Simulation summary

r2SCAN meta-GGA run on monoclinic Cu3 Pd4 (C2/m), (201) surface plane finished: surface energy = 1.60 J/m2
r2SCAN+rVV10 run on hexagonal Ge1 Te1 Zr2 (P63/mmc), (0001) surface plane finished: surface energy = 1.40 J/m2
r2SCAN meta-GGA run on Mg2Pd6P (Immm), (121) surface finished: surface energy = 1.35 J/m2
r2SCAN meta-GGA run on zirconium tin carbide MAX phase (P63/mmc), (0001) surface plane finished: surface energy = 1.88 J/m2
r2SCAN+rVV10 run on triclinic (C4H4N2)(C2I2) (P-1), (1-10) surface plane finished: surface energy = 0.11 J/m2
r2SCAN meta-GGA run on tetragonal As4 Pr5 S1 (I4/m), (100) surface plane finished: surface energy = 0.90 J/m2
r2SCAN+rVV10 run on monoclinic Bi4 In4 K3 (C2/m), (20-3) surface plane (remark: perhaps lowered by a distortion) finished: surface energy = 0.38 J/m2
r2SCAN meta-GGA run on TcCo2In4 (P4/mmm), (112) surface finished: surface energy = 1.08 J/m2
r2SCAN meta-GGA run on Zr4Ga3Ge (Pmm2), (111) surface finished: surface energy = 1.66 J/m2
r2SCAN meta-GGA run on orthorhombic In5 Sc3 (Cmmm), (010) surface plane finished: surface energy = 1.00 J/m2
r2SCAN meta-GGA run on orthorhombic Au2 Ba3 Sn3 (Cmcm), (170) surface plane (remark: perhaps lowered by a distortion) finished: surface energy = 0.56 J/m2
r2SCAN meta-GGA run on orthorhombic Mn2 Rh1 (Cmcm), (130) surface plane finished: surface energy = 1.94 J/m2
r2SCAN meta-GGA run on skutterudite Sn3Ir2Se3, (31-42) surface plane finished: surface energy = 1.06 J/m2
r2SCAN+rVV10 run on luzonite-type InGa3P4, (310) surface plane finished: surface energy = 1.14 J/m2
DFT (PBEsol) run on cubic Er3 In1 N1 (Pm-3m), (210) surface plane finished: surface energy = 1.64 J/m2
r2SCAN meta-GGA run on orthorhombic B6 Ta5 (Cmmm), (111) surface plane finished: surface energy = 3.04 J/m2
r2SCAN meta-GGA run on tetragonal Co1 Ga8 Lu2 (P4/mmm), (001) surface plane, treated as non-magnetic finished: surface energy = 1.11 J/m2
r2SCAN meta-GGA run on tetragonal Ru1 Ti5 (P4/mmm), (001) surface plane finished: surface energy = 1.70 J/m2
r2SCAN meta-GGA run on rhombohedral La2 Mn1 O6 Zn1 (R-3), (11-20) surface plane finished: surface energy = 1.21 J/m2
r2SCAN meta-GGA run on monoclinic Nd1 S4 Tl5 (C2/m), (401) surface plane finished: surface energy = 0.19 J/m2
r2SCAN meta-GGA run on PbS2 (Fd-3m), (211) surface (remark: may be polar) finished: surface energy = 0.08 J/m2
r2SCAN+U run on monoclinic Mg1 Ni1 O7 P2 (C2), (110) surface plane finished: surface energy = 0.60 J/m2
r2SCAN+rVV10 run on tetragonal Ta1 W7 (P4/mmm), (100) surface plane finished: surface energy = 3.84 J/m2
r2SCAN+rVV10 run on orthorhombic Cr1 La1 Se3 (Pnma), (101) surface plane finished: surface energy = 0.85 J/m2
r2SCAN meta-GGA run on triclinic Bi4 O18 Sr2 Ti5 (P1), (001) surface plane (remark: may be polar) finished: surface energy = 0.89 J/m2
r2SCAN+rVV10 run on orthorhombic Cs1 La1 Te3 Zn1 (Cmcm), (041) surface plane finished: surface energy = 0.37 J/m2
r2SCAN+rVV10 run on orthorhombic Ba4 O1 P2 (Pbca), (010) surface plane finished: surface energy = 0.56 J/m2
r2SCAN meta-GGA run on tetragonal AZTS (I-4), (100) surface plane finished: surface energy = 0.54 J/m2
r2SCAN meta-GGA run on monoclinic Hg1 In4 Te3 (P2/c), (121) surface plane finished: surface energy = 0.20 J/m2
r2SCAN+rVV10 run on In4SbSe3 (I4/mmm), (112) surface finished: surface energy = 0.44 J/m2
DFT (PBEsol) run on tetragonal Cu1 Sb2 Sm1 (P4/nmm), (113) surface plane finished: surface energy = 0.96 J/m2
r2SCAN meta-GGA run on rhombohedral La2 Mg1 Mn1 O6 (R-3), (10-14) surface plane finished: surface energy = 1.31 J/m2